ordered ReSi₀.₅Ge₀.₅ in P2₁, (100) facet, slab thickness = 14.6 Å by DFT (PBE) => work function 4.50 eV
RuNiSi₂ in P2₁, (001) facet, slab thickness = 13.7 Å by DFT (PBEsol) => work function 4.43 eV
Hf5ZrN6 in C2/m, (100) surface, 9.7 Å film by r2SCAN meta-GGA => work function 3.52 eV
beta-MoSi2 in P6222, (0001) surface, 10.9 Å film by r2SCAN meta-GGA => work function 4.11 eV [expt.: MoSi2 (I4/mmm): work function 4.73 eV]
tungsten disilicide, thin (101)-oriented layer, roughly 9 Å in thickness, outermost Si sites occupied by Ge by r2SCAN meta-GGA => work function 4.97 eV
rock-salt HfN in Fm-3m, (001) surface, 9.1 Å film by r2SCAN meta-GGA => work function 2.19 eV [expt.: HfN (Fm-3m): work function 3.7 eV]
TaNbWC₃ in I4mm, (110) facet, slab thickness = 8.8 Å by DFT-LDA => work function 4.13 eV
B27 titanium monosilicide, (100) facet, slab thickness = 9.8 Å by DFT (PBE) => work function 2.99 eV
AlFe₂Si in Fm3̄m, (110) facet, slab thickness = 3.9 Å by DFT-LDA (remark: doubtful) => work function 5.00 eV
RuIr in P4/mmm, (110) facet, slab thickness = 9.6 Å by DFT-LDA => work function 5.58 eV
Fe₃Ge in Pm3̄m, (111) facet, slab thickness = 6.3 Å by DFT (PBE) => work function 4.70 eV
AuCu3-type YIn₃ in Pm3̄m, (111) facet, slab thickness = 5.3 Å by DFT (PBE) => work function 3.49 eV